First-principles data

| formula | symmetry | theory | remark | average electron effective mass [mₑ] |
|---|---|---|---|---|
| O3 Ti1 | Cmcm, No. 63 | MVS | doubtful | 3.09 |
| BeOsGe | I4mm | TM | - | 0.48 |
| AgZnVSO3 | P1 | DFT-r2SCAN | - | 1.64 |
| KOsF$_{6}$ (potassium hexafluoroosmate(V)) | R-3m, No. 166 | r2SCAN+D3(BJ) | - | 5.03 |
| Hg2 I2 Sb1 | P-1, No. 2 | DFT (LDA) | - | 0.27 |
| InAlS2 | Ima2 | OFR2 | - | 0.34 |
| Cd1 K1 Na1 S4 Sn1 | I-4, No. 82 | DFT-PBEsol | - | 0.28 |
| Ga2In2TeS3Se2 | P1 | DFT-r2SCAN | - | 0.20 |
| Cu1 Ga2 Li1 S1 Se3 | P1, No. 1 | HSEsol | - | 0.18 |
| Cd1 Ge1 K2 Se4 | I-4, No. 82 | DFT-PBEsol | - | 0.26 |
| Hf1 La1 Nb1 O6 | P-31c, No. 163 | DFT-r2SCAN | doubtful | 3.26 |
| B1 O4 Ta1 | F-43m, No. 216 | MS0 | - | 0.65 |
| Cl6 Cs1 Ga1 Sn1 | P312, No. 149 | MS-B86bl | - | 1.92 |
| F5 H2 In1 | P1, No. 1 | DFT (LDA) | - | 0.62 |
| Cd5 Pb1 S3 Te3 | P1, No. 1 | DFT-PBEsol | - | 0.17 |
| In1 O3 Sb1 | Pna2$_{1}$, No. 33 | MGGAC | - | 0.89 |
| HfSnS4 | C2/c | SOGGA | - | 0.59 |
| KLaSnF6 | P3 | DFT (LDA) | - | 1.53 |
| Mg6 Se1 Te5 | R3, No. 146 | vdW-DF3-opt2 | - | 0.18 |
| YSeF (yttrium fluoroselenide) | P-6m2, No. 187 | HLE16 | - | 0.46 |
| Ca2 O1 Te1 | P4/nmm, No. 129 | DFT-PBEsol | - | 0.33 |
| Al2 Ga1 N4 Sc1 | Cmmm, No. 65 | WC | - | 0.53 |
| P1 Rb1 Zn1 | P6$_{3}$/mmc, No. 194 | DFT (LDA) | - | 0.36 |
| S3 Se3 Sn2 Zr1 | R3, No. 146 | DFT (LDA) | doubtful: the gap is so narrow that the bands may be inverted | 0.53 |
| H6 Ir1 K1 Li1 Rb1 | F-43m, No. 216 | DFT-HSE06 | - | 0.55 |
| H6 Li2 Mg1 Zn1 | R3, No. 146 | DFT-PBEsol | - | 0.38 |
| Lu$_{2}$Sn$_{2}$O$_{7}$ (lutetium stannate) | C2/m, No. 12 | HISS | - | 0.42 |
| Hg1 Pb3 S1 Te3 | R3m, No. 160 | OFR2 | - | 0.43 |
| InGa4Al3N8 | R3m | DFT-HSE06 | - | 0.29 |
| Ba1 F6 Ta2 | P-31m, No. 162 | DFT-PBEsol | - | 0.31 |
| Al2 B2 Ga1 N5 | Imm2, No. 44 | SCAN | - | 0.42 |
| Ca1 Mo2 O8 Zn1 | I-4, No. 82 | DFT (LDA) | - | 1.20 |